DFT results

crystal  case  theory  remark  result
otherwise H-covered 2×1 surface of 3C-SiC(001)  reaction H(g) + F* → HF(g) (abstraction by a radical) at a surface Si atom, neighbouring Si site occupied by H, cell area 1.52 nm²  rev-vdW-DF2//r2SCAN+rVV10  not checked against measurements  reaction energy (from the separated reactants to the separated products) 0.10 eV
Y2Si2O7 (amorphous)  reaction Si-O + NH3 → Si-NH2 + H-O of one molecule with one Si-O bond, attack on Si with 4 O ligands, at one bond of length 1.61 Å selected for a low TS, leaving O attached to 1 Si and 2 Y at 88° and 141° relative to the bond  r2SCAN on r2SCAN+rVV10 geometries  the same calculation in r2SCAN+rVV10 missed its lab check on reaction energies; a learned potential made the glass; other bonds change too; the search is unsure in glasses with a metal; the attacked bond doesn't fully break  reaction energy (from the free gas and the empty glass, negative if favourable) 0.37 eV
Cl-terminated Si(100)-(2×1) (one Cl per dimer atom)  etch step (*O)2(*SiCl)SiCl → the surface without it + SiCl2(g) (SiCl2 leaving, with its neighbour's Cl; O inserted in two of its back bonds), in-plane cell area of 1.18 nm²  RPBE//r2SCAN+rVV10  r2SCAN+rVV10 missed its lab check on desorption; for the first to leave a perfect terrace; other bonds change too  reaction energy (to the separated products) 2.11 eV
the reaction dmap* → CH3N(CH3)CH2C(CH3)O* + H* on Al/Ni-terminated NiAl(110) precovered with 6.4 O per nm²  0.94 nm² cell, dmap: 1-dimethylamino-2-propoxide  RPBE//rev-vdW-DF2  not checked against measurements; the surface itself rearranges; the layer rearranges into a higher form than its reference, and a lower one may exist; the search may have missed a lower arrangement of the layer  reaction energy (each species adsorbed separately) 0.99 eV
CH2CCH* → CHCCH* + H* on the Mo/Si-terminated (110) surface of tetragonal MoSi2  -  optB88-vdW//rev-vdW-DF2  not checked against measurements  reaction energy (each species adsorbed separately) 0.24 eV
otherwise H-terminated GaN(0001)  reaction SiH3* + H* → SiH4(g) (recombinative desorption) at two neighbouring top atoms (Ga-SiH3 and Ga-H), 3/4 ML H, 1.05 nm² supercell  RPBE//r2SCAN+rVV10  not checked against measurements; the surface rearranged as it relaxed  reaction energy (to the separated products) 1.81 eV; reaction energy (to the adsorbed products, before desorption) 1.91 eV; desorption energy of the gaseous product -0.10 eV
CH3CCH* → CH3CC* + H*, Al/Cu-terminated η2-CuAl(001), axes b < c < a  -  r2SCAN+rVV10//rev-vdW-DF2  not checked against measurements  reaction energy (each species adsorbed separately) 0.76 eV
the reaction O2* → 2 O* on Rh(211) precovered with 1.7 (Cp) per nm²  1.78 nm² cell  rev-vdW-DF2  not checked against measurements; it may split as it lands; the search may have missed a lower arrangement of the layer  reaction energy (each species adsorbed separately) -2.44 eV
La2O3 (amorphous)  reaction La-O + NH3 → La-NH2 + H-O of one molecule with one La-O bond, for one 2.46 Å La–O linkage taken as typical, its attacked La having 7 bonds to O and its outgoing O bridging 4 La at 104°, 106° and 135° to the linkage  rev-vdW-DF2 on r2SCAN+rVV10 geometries  the same calculation in r2SCAN+rVV10 missed its lab check on reaction energies; a learned potential made the glass; other bonds change too; the search is unsure in glasses with a metal; the attacked bond doesn't fully break; includes a lasting rearrangement of the glass  reaction energy (from the free gas and the empty glass, negative if favourable) 0.45 eV
cyclo[CH2CH2CH2CH2CH2]* → cyclo[CH2CH2CH2CH2CH]* + H* on the Al-terminated D0_23-ZrAl3(110) surface  -  optB88-vdW//rev-vdW-DF2  not checked against measurements  reaction energy (each species adsorbed separately) 0.19 eV
a-SiO2 (4.1 OH/nm²)  reaction O-H* + O-Al(OH)2* → (O)2Al(OH)* + H2O (condensation; following O-H* + AlMe3 → O-AlMe2* + CH4 and then O-AlMe2* + H2O → O-AlMe(OH)* + CH4 and then O-AlMe(OH)* + H2O → O-Al(OH)2* + CH4; the grafted Al is bonded to one O and one OH of the surface), simulation cell of area 1.45 nm²  r2SCAN+rVV10  not checked against measurements; one patch of a glass that a learned potential made  reaction energy (to the separated products) 1.59 eV; reaction energy (to the separated products, at the best site found) 1.29 eV; reaction energy (to the adsorbed products, before desorption) 0.00 eV; desorption energy of the gaseous product 1.59 eV
clean InAs(111)B-2×2  reaction Sb(CH3)3(g) → Sb(CH3)2* + CH3* (dissociative adsorption) at two atoms of one trimer (bare As and bare As), 1.92 nm² cell  rev-vdW-DF2//r2SCAN+rVV10  not checked against measurements; other bonds change too  reaction energy (from the separated reactants to the product) 0.19 eV